First-principles data

Compound, Symmetry, System, Method, Remark, Result
Fr2AgInCl6, Fm-3m, "neutral Cl vacancy, 40-atom cell, from the pure elements", DFT (r2SCAN), -, ΔEf 2.95 eV
SnSb3, Pmm2, -, r2SCAN+SOC, doubtful: the cell may not be fully relaxed, density of states within about 0.4 eV of the Fermi energy 0.458 states/eV per atom
KNaGe2As2, P3m1, "(11-20) surface, 5.7 Å film", hybrid DFT (HSE06), -, surface energy per unit area 0.35 J m⁻²
MgMn2O8, P-3m1, "nanosheet, 3 layers", r2SCAN+rVV10, -, energy of cleavage 0.37 J m⁻²
CuPtBiS3, P212121, "(001) surface, 6.2 Å film", DFT (r2SCAN), -, valence band maximum below the vacuum level 5.18 eV
Ag3CuCo2Sn2, R-3m, "Zn substituting for Cu, 1 in 4", DFT (r2SCAN), doubtful, DOS spin polarization near EF -36.44 %; total magnetization of the cell 9.415 μB; max. atomic spin moment ms 1.327 μB
Mg3Cd3S2Se4, P3m1, "mercury on the cadmium site (next to 3 S and 1 Se), 1 in 12", PET-OMat-S (machine-learned potential), -, ΔE_sub 1.01 eV
La2AuZnSi2, P-6m2, "neutral Si vacancy (next to 3 Zn), 24-atom cell, from the pure elements", DFT (r2SCAN), -, ΔEf 2.50 eV
WMo9, P4/mmm, "(110) slab, 4.4 Å film", HSE12, -, calculated energy band gap 0.00 eV
BaLaZn2Si2, P-3m1, "rubidium on the barium site, 25% Rb", r2SCAN+SOC, -, density of states within about 0.4 eV of the Fermi energy 0.397 states/eV per atom
YCrO3, Pnma, -, DFT (PBEsol), not the ground state, formation energy from the elements -2.89 eV per atom
SrCa2Al, P4/mmm, "(110) slab, 10.7 Å film", DFT (LDA), -, density of states within about 0.2 eV of the Fermi energy 0.951 states/eV per atom
Be2ZnSe3, Cc, -, BEEF-vdW, doubtful: it includes the strain energy of another functional's geometry, formation energy from the elements -0.74 eV per atom
MoO2Cl2, Cc, "neutral molybdenum self-interstitial, 30-atom cell", DFT (r2SCAN), -, total magnetization of the cell 2 μB
PtIn2, -, "thin (101)-oriented layer, about 11 Å thick", HSE12, doubtful, density of states within about 0.2 eV of the Fermi energy 0.341 states/eV per atom
Cs3RbCd2Pb2, Pm, -, DFT (PBEsol), -, formation energy from the elements -0.17 eV per atom